Calculated properties

formula, case, functional, remark, "magnitude of the ²H NQCC C_Q, 24-site average [MHz]", lower end of the range of ²H C_Q magnitudes at 24 sites [MHz], maximum magnitude of the ²H quadrupolar coupling constant C_Q over 24 sites [MHz], "²H NQCC (C_Q) magnitude scatter (1σ, N = 24 sites) [MHz]", size of the quadrupole coupling C_Q of ²H (mean over the 5 sites where it's bonded to 1 Ga) [MHz], size of the quadrupole coupling C_Q of ²H (mean over the 6 sites where it's bonded to 1 Ga and 1 Zn) [MHz]
amorphous InGaZnO4 of low density (4.75 g/cm³), H on metal at an O vacancy holding one H (charge -1; with two electrons trapped on metals), r2SCAN, "such values missed their lab check, which had only other elements; a learned potential made the glass; some sites may ionize in a larger cell; some sites aren't minima in HSE06; some sites include a lasting rearrangement of the glass; most sites are probably less stable than at charge +1", 0.071, 0.045, 0.098, 0.013, 0.074, 0.077